Within GW (G0W0@HSE06), CdInSbS (R3m, no. 160) is found to have a theoretical direct gap Eg^dir of 0.50 eV, a QP weight at the VBM of 0.72 and a quasiparticle weight at the conduction band minimum of 0.74.
Within r2SCAN+rVV10, C10H14N2O4Se (P21, no. 4) is found to have a theoretical direct gap Eg^dir of 3.22 eV.
Fr2Ag2ZrTe4 (C222, no. 21) was studied in r2SCAN+rVV10, where its theoretical direct gap Eg^dir equals 1.92 eV, its theoretical Eg (with SOC) equals 1.64 eV and its theoretical direct gap Eg,dir with spin-orbit coupling included equals 1.90 eV.
Ba2BiV3O11 (P21/c, no. 14) was studied in DFT (r2SCAN), where its theoretical direct gap Eg^dir equals 3.54 eV and its theoretical Eg (with SOC) equals 3.38 eV.
NbTeSeI2 (C2/m, no. 12) was studied in hybrid DFT (HSE06), where its theoretical direct gap Eg^dir equals 1.57 eV, its theoretical Eg (with SOC) equals 1.23 eV and its theoretical direct gap Eg,dir with spin-orbit coupling included equals 1.53 eV.
Within hybrid DFT (HSE06), C21H17N (P-1, no. 2) is found to have a theoretical direct gap Eg^dir of 2.84 eV and a theoretical Eg (with SOC) of 2.84 eV.
Within hybrid DFT (HSE06), AgMnPuO6 (P-31c) is found to have a theoretical direct gap Eg^dir of 1.23 eV.
Within r2SCAN+rVV10, CsLiPuCl5 (C2/c, no. 15) is found to have a theoretical direct gap Eg^dir of 0.93 eV and a theoretical Eg (with SOC) of 0.81 eV.
Within hybrid DFT (HSE06), Cs3Ag2I2Br3 (I4/mmm) is found to have a theoretical direct gap Eg^dir of 3.28 eV, a theoretical Eg (with SOC) of 2.05 eV and a theoretical direct gap Eg,dir with spin-orbit coupling included of 2.96 eV.
C11H12N4 (P-1, no. 2) was studied in r2SCAN+rVV10, where its theoretical direct gap Eg^dir equals 2.21 eV.
Within hybrid DFT (HSE06), CsSrLaBr6 (P-31c, no. 163) is found to have a theoretical direct gap Eg^dir of 5.90 eV, a theoretical Eg (with SOC) of 5.76 eV and a theoretical direct gap Eg,dir with spin-orbit coupling included of 5.80 eV.
KMgAuSe2 (Cmme, no. 67) was studied in hybrid DFT (HSE06), where its theoretical direct gap Eg^dir equals 2.89 eV, its theoretical Eg (with SOC) equals 2.69 eV and its theoretical direct gap Eg,dir with spin-orbit coupling included equals 2.74 eV.